Calculated properties

Compound; System; Method; Remark; Mean electronic dielectric constant
tetragonal P42/nmc ZrO2 with Mg and W substituting 6.25% and 6.25% of the cations, respectively; cell and ions relaxed to zero stress, single Zr28Mg2W2O64 SQS cell; hybrid DFT (HSE06); "not checked against measurements; the tetragonal cell is distorted, and is tetragonal only on average"; 4.63
polar orthorhombic (Pca21) HfO2 with Ca on 6.25% of the cation sites and Nb on 12.5% of the cation sites; stress-free, one quasi-random Hf26Nb4Ca2O64 cell; DFT-LDA; not checked against measurements; 5.35
Hf0.75Zr0.25O2, tetragonal, S.G. P42/nmc, 3.12% of cation sites occupied by Ge; cell and ions relaxed to zero stress, single Hf23Zr8GeO64 SQS cell; r²SCAN+rVV10; not checked against measurements; 4.83
Se-substituted tetragonal HfO2 (P42/nmc) with Se on 1.56% of the anion sites; Hf32O63Se supercell, zero stress; DFT-LDA; "not checked against measurements; the tetragonal cell is distorted, and is tetragonal only on average; the cell is held, and may deform if free"; 5.23